Calculations on intact adsorbed SiMe3Cl on clean 4H-SiC(11-20) surface (coverage 0.93 per nm²) with r2SCAN on r2SCAN+rVV10 geometries (remark: at best metastable, as a reacted form is lower) yield a shift of the vacuum level by the adsorbate (relative to the adsorbate-free surface) of -1.41 eV.
With r2SCAN on r2SCAN+rVV10 geometries, we obtain for reacted InMe3 (split into C2H6In (on O) and C2H6 (with CH3 from the slab, with no bond to the surface)) on (101) face of alpha-cristobalite (SiO₂) bearing 4.9 OCH₃ groups per square nanometer (coverage 0.61 per nm²) (remark: other products may be lower) a shift of the vacuum level by the adsorbate (relative to the adsorbate-free surface) of 0.01 eV.
With r2SCAN on r2SCAN+rVV10 geometries, we obtain for intact adsorbed MeOH on hydroxylated α-Al2O3(1-102), with 4.1 terminal OH and 4.1 bridging OH per nm² (coverage 0.82 per nm²) a shift of the vacuum level by the adsorbate (relative to the adsorbate-free surface) of -0.36 eV.
Calculations on intact adsorbed tricarbonyl(1,3-cyclohexadiene)ruthenium on hydroxyl-covered monoclinic ZrO₂(-111) with a bridging OH density of 4.5 × 10¹⁴ cm⁻² (coverage 0.75 per nm²) with r2SCAN on r2SCAN+rVV10 geometries yield a shift of the vacuum level by the adsorbate (relative to the adsorbate-free surface) of -0.38 eV.
With r2SCAN on r2SCAN+rVV10 geometries, we obtain for reacted F2 (split into F (on N) and F (on Hf)) on aminated m-HfO₂(001) with 3.8 bridging NH₂/nm² and 3.8 bridging OH/nm² (coverage 0.95 per nm²) (remark: the surface is metastable, as it has a lower form; other products may be lower) a shift of the vacuum level by the adsorbate (relative to the adsorbate-free surface) of -0.08 eV.
Calculations on intact adsorbed EtOH on amorphous Si₃N₄ with areal densities of 4.3 × 10¹⁴ NH₂/cm² and 4.3 × 10¹⁴ NH/cm² (coverage 0.86 per nm²) with r2SCAN on r2SCAN+rVV10 geometries (remark: one small patch, and a learned potential made the glass; the surface is metastable, as it has a lower form) yield a shift of the vacuum level by the adsorbate (relative to the adsorbate-free surface) of 0.02 eV.
Calculations on reacted ClF3 (split into Cl (on Ge) and 3 × F (on Si)) on p(2×2) asymmetric-dimer phase of clean Si₀.₅Ge₀.₅(100) (coverage 0.82 per nm²) with r2SCAN on r2SCAN+rVV10 geometries (remark: one random arrangement of the alloy; other products may be lower) yield a shift of the vacuum level by the adsorbate (relative to the adsorbate-free surface) of 0.76 eV.
With r2SCAN on r2SCAN+rVV10 geometries, we obtain for intact adsorbed N2H4 on bare In0.5Ga0.5As(110) (coverage 0.69 per nm²) (remark: the alloy is an ordered stand-in) a shift of the vacuum level by the adsorbate (relative to the adsorbate-free surface) of -0.20 eV.
Calculations on the adsorbed product of the step O-H* + ZrCl4 → O-ZrCl3* + HCl on hydroxyl-terminated beta-Ga₂O₃ (010) surface carrying 5.8 OH/nm² at terminal sites and 5.8 OH/nm² at bridging sites (coverage 0.73 per nm²) with r2SCAN on r2SCAN+rVV10 geometries (remark: the product may have lower forms) yield a shift of the vacuum level by the adsorbate (relative to the adsorbate-free surface) of 0.84 eV.
With r2SCAN on r2SCAN+rVV10 geometries, we obtain for reacted MoF6 (split into F5MoO (with O from the slab, on In) and F (on In)) on surface-fluorinated bixbyite In₂O₃(111) (3.4 F_br/nm²) (coverage 0.56 per nm²) (remark: other products may be lower) a shift of the vacuum level by the adsorbate (relative to the adsorbate-free surface) of 0.26 eV.